Computed values

rhombohedral Ta-Nb compound Ta4Nb3 (space group R-3m), neutral V_Nb (next to 1 Nb and 7 Ta), periodic cell with 28 atoms by DFT-r2SCAN → density of states within about 0.4 eV of the Fermi level 1.208 states/eV per atom
Hg4SSe3 (space group Pmn21), Te substituting for Se (site 2 of 2), 1 in 12 by r2SCAN+rVV10 (remark: doubtful: it includes the strain energy of another functional's geometry) → substitution energy 0.21 eV
hexagonal LaZrNi8B2 (lanthanum zirconium nickel boride) (space group P6/mmm) by DFT-r2SCAN → density of states within about 0.4 eV of the Fermi level 0.573 states/eV per atom
La2Rh4GaSn3 (space group P-4m2), neutral Rh vacancy (site 2 of 3), 30-atom cell, from the pure elements by PET-OMAD-S (machine-learned potential) → formation energy 0.88 eV
tetragonal Ti-V-Ir compound TiV2Ir (space group P42/mmc) by DFT-PBEsol → density of states within about 0.4 eV of the Fermi level 0.841 states/eV per atom
orthorhombic In3AlSb4 (indium aluminum antimonide) (space group Amm2), neutral V_Sb (next to 2 Al and 2 In), periodic cell with 32 atoms by DFT-r2SCAN → mean outward shift of the defect site's first shell of neighbours 0.230 Å, largest shift of a host atom 0.996 Å
orthorhombic SrAg4Ge2 (strontium silver germanide) (space group Cmmm), (100) slab, thickness t = 4.4 Å by DFT-HSE06 (remark: doubtful: it includes the strain energy of another functional's geometry) → surface energy 0.85 J/m²
trigonal HfTaCN (space group P3m1), (11-20) slab, thickness t = 9.3 Å by DFT-r2SCAN → mean distance to the nearest neighbour 2.141 Å, distance between the film's outermost nuclei 7.899 Å, shortest distance between two atoms 2.044 Å